According to r2SCAN+rVV10, K3GaSe3 (space group P21/c) has an elastic constant C46 of -4.2 GPa. According to DFT (r2SCAN), Sc2Ga3 (space group Cmcm) has a distance between nearest gallium atoms of 2.44 Å and a first-neighbor distance r(Sc–Ga) of 2.85 Å. According to DFT (r2SCAN), Sc3Ni7Zn2 (space group R-3m) has an optical dielectric constant (real part, 633 nm) of -12 and an imaginary part of the dielectric constant at a wavelength of 633 nm of 18. At the r2SCAN+rVV10 level, K2CdZnCl6 (space group R-3) shows a n(K 3p) per atom summed over filled states of 6.0, a potassium 3p band centre (filled states only, valence band top at zero) of -11.40 eV, a n(Cd 4d) per atom summed over filled states of 10, a cadmium 4d band centre (filled states only, valence band top at zero) of -6.78 eV, a n(Zn 3d) per atom summed over filled states of 10 and a zinc 3d band centre (filled states only, valence band top at zero) of -5.08 eV. According to DFT (r2SCAN), CuMg(SO4)2 (space group P21/c) has a Pugh's ratio B/G of 1.52, a longitudinal acoustic velocity of 6.10 km/s, a shear sound velocity of 3.61 km/s, a Debye-averaged speed of sound of 4.00 km/s, a Debye characteristic temperature of 527 K and a lower limit of lattice thermal conductivity of 1.5 W m⁻¹ K⁻¹. At the DFT (r2SCAN) level, Sr2MgRh4Sb3 (space group P-4m2) shows a Mg quadrupolar coupling constant C_Q (absolute value) of 2.63 MHz and a highest NQR transition frequency for Mg of 0.790 MHz. At the r2SCAN+rVV10 level, Rb2Ag2GeS4 (space group C2/c) shows a n(Ge 4p) per atom summed over filled states of 2.2, a n(S 3p) per atom summed over filled states of 4.9 and a sulfur 3p band centre (filled states only, valence band top at zero) of -2.33 eV. According to r2SCAN+U, CoMnO3 (space group C2/m) has an effective density of states at the valence band edge at 300 K of 2.3e+20 per cm³, a spacing between the uppermost valence band and the next one of like spin of 0.07 eV and an energy spacing ΔE between the α- and β-spin valence-band tops of 0.15 eV.